Computed values

BiSb7Te12 (space group C2/m); r2SCAN + spin-orbit coupling; r2SCAN gap with the coupling: 0.12 eV
BaEuAl4O8 (space group P-31m); r²SCAN; electrons per atom (filled shells, Ba 5p): 5.9; band centre from the valence band top (filled shells, Ba 5p): -15.40 eV; electrons per atom (filled shells, Eu 5d): 0.7; band centre from the valence band top (filled shells, Eu 5d): -7.11 eV; electrons per atom (filled shells, Eu 4f): 7.0; band centre from the valence band top (filled shells, Eu 4f): -0.07 eV
EuZn2As2 (space group P-3m1); r²SCAN; band centre from the Fermi level (filled shells, As 4s): -11.80 eV; electrons per atom (filled shells, As 4p): 4.4; band centre from the Fermi level (filled shells, As 4p): -3.56 eV
K2Zn(SeO4)2·6H2O (space group P21/c); r²SCAN; volume: 11.1 Å³/atom
Y4AuPTe2 (space group P2/m); r2SCAN+rVV10; resistivity times mean free path along worst axis: 30.7 ×10⁻¹⁶ Ω m²
Ti8PdSi2Bi4 (space group I-42m); r²SCAN; electrons per atom (filled shells, Bi 6s): 1.7; band centre from the Fermi level (filled shells, Bi 6s): -11.66 eV; electrons per atom (filled shells, Bi 6p): 3.7; band centre from the Fermi level (filled shells, Bi 6p): -3.39 eV
LaMn2CmO6 (space group Pmc2_1); HSE; calculated least direct gap: 1.47 eV; calculated band gap with spin-orbit coupling: 1.45 eV
DyCoGa (space group Pnma); r²SCAN; net moment without 4f moments: 0.00 μB per formula unit
InCr3Te3 (space group P6_3/m); r²SCAN; sizes of spin moments (with spin-orbit coupling, Cr): 3.47 μB
PdZn15 (space group P-6m2); r²SCAN; permittivity at 633 nm (ε1): -13; permittivity at 633 nm (ε2): 46
YZr2Al2 (space group P4/mbm); r²SCAN; mean interband ε2 from 800 to 2500 nm: 25
Cs2KRh(CN)6 (space group P2_1/c); r²SCAN; quadrupole coupling size (K): 0.679 MHz; highest NQR line (K): 0.389 MHz; field gradient Vzz (Rh): -0.54 ×10²¹ V/m²; field gradient's asymmetry (Rh): 0.46
HfZrP2 (space group P-3m1); r²SCAN; width of hyperbolic range: 0.00 eV; mean interband ε2 from 800 to 2500 nm: 34
Ca8Au2Al (space group C2/m); r²SCAN; states at Fermi level with spin-orbit coupling: 0.59 per eV per atom
ZrVW (space group Imma); r²SCAN; elastic constant (C44): 57.3 GPa; elastic constant (C55): 45.4 GPa; elastic constant (C66): 42.0 GPa
Na2OsCdH6 (space group P-3m1); r²SCAN; electrons per atom (filled shells, Os 5d): 7.6; band centre from the valence band top (filled shells, Os 5d): -1.49 eV; electrons per atom (filled shells, Cd 4d): 10; band centre from the valence band top (filled shells, Cd 4d): -8.12 eV; electrons per atom (filled shells, H 1s): 1.3; band centre from the valence band top (filled shells, H 1s): -3.55 eV